Simulation summary

Al4 Sc1 Ta1 [F4̄3m], hafnium atom occupying a scandium lattice site (Hf_Sc), 1-in-4 replacement; MS1 (remark: doubtful: it includes the strain energy of another functional's geometry); substitution energy: 0.11 eV
NbAsSe5 [P21/m]; rVV10; density of electronic states g(E) within roughly 0.4 eV on either side of the Fermi level: 0.315 states/eV per atom; G_VRH: 19.96 GPa; VRH Young's modulus: 50.52 GPa; Poisson's ratio from the Hill-averaged bulk and shear moduli: 0.266